SrSnP, film, in (100) orientation,, ≈9-Å-thick layer with the outermost Sn substituted by Ga, indices in the ordered crystal's lattice basis by PBE+D3(BJ) → DOS within ~0.2 eV of EF 0.260 states/eV per atom
MnFeSe2 in No. 164, (11-20) surface, film thickness 3.8 Å by PBE → DOS within ~0.2 eV of EF 1.105 states/eV per atom, spin polarisation in the vicinity of the Fermi level 1.68 %, maximum local spin moment 4.079 μB
LaPtIn in No. 189, (10-10) surface, film thickness 19.8 Å by PBEsol → DOS within ~0.2 eV of EF 0.774 states/eV per atom
NiFe in No. 59, (100) surface, film thickness 7.5 Å by r2SCAN → DOS within ~0.2 eV of EF 0.750 states/eV per atom, spin polarisation in the vicinity of the Fermi level -67.89 %, maximum local spin moment 3.149 μB